Task: estimate the r²SCAN+rVV10 result for MgHgSe₂ [Pmn2₁].
Answer: modulus of elasticity in shear 15 GPa and elastic modulus (E) 40 GPa

Task: estimate the r²SCAN result for Fe₄Ir₃ [C2/m].
Answer: modulus of elasticity in shear 85 GPa and elastic modulus (E) 225 GPa

Q: What does r²SCAN+rVV10 give for Cs2Cd2Te2S [C2/m]?
A: The modulus of elasticity in shear is 11 GPa and the elastic modulus (E) is 27 GPa.

Task: estimate the r²SCAN result for Hf₃Zr₂Si₄ [P2₁/c].
Answer: modulus of elasticity in shear 97 GPa and elastic modulus (E) 239 GPa

Task: estimate the r²SCAN result for ScHf7O16 [Fm-3m].
Answer: modulus of elasticity in shear 106 GPa and elastic modulus (E) 279 GPa

Q: What does r²SCAN+rVV10 give for Ca₂GaSe₄ [P2₁/c]?
A: The modulus of elasticity in shear is 15 GPa and the elastic modulus (E) is 38 GPa.

Task: estimate the r²SCAN+rVV10 result for Sc₂Te₅O₁₃ [P1̄].
Answer: modulus of elasticity in shear 39 GPa and elastic modulus (E) 94 GPa

When TaNbW (bcc, Im-3m) is measured, the Young's modulus is 316.7 GPa (film, nanoindentation).
Task: estimate the GGA-PBEsol result for TaNbW [Fmm2].
Answer: modulus of elasticity in shear 63 GPa and elastic modulus (E) 174 GPa

Q: What does r²SCAN+rVV10 give for Ba₄PtO₆ [R3̄c]?
A: The modulus of elasticity in shear is 42 GPa and the elastic modulus (E) is 109 GPa.

Task: estimate the r²SCAN+rVV10 result for Sc₃Ga₅ [Pnma].
Answer: modulus of elasticity in shear 40 GPa and elastic modulus (E) 103 GPa

Task: estimate the r²SCAN+rVV10 result for AgGa15Se40 [P1].
Answer: modulus of elasticity in shear 13 GPa and elastic modulus (E) 32 GPa

Task: estimate the r²SCAN+rVV10 result for Rb2MgSnTe4 [I-42m].
Answer: modulus of elasticity in shear 13 GPa and elastic modulus (E) 31 GPa

Task: estimate the r²SCAN result for NdPt3Ga2 [P6/mmm].
Answer: modulus of elasticity in shear 78 GPa and elastic modulus (E) 203 GPa

Task: estimate the r²SCAN result for Ta₂Ru₃Sn₂ [R3m].
Answer: modulus of elasticity in shear 101 GPa and elastic modulus (E) 262 GPa

Q: What does r²SCAN+D4 give for Sb₈Se₃ [R3̄m]?
A: The modulus of elasticity in shear is 22 GPa and the elastic modulus (E) is 55 GPa.

Task: estimate the r²SCAN result for BaPt3In2 [P6/mmm].
Answer: modulus of elasticity in shear 50 GPa and elastic modulus (E) 129 GPa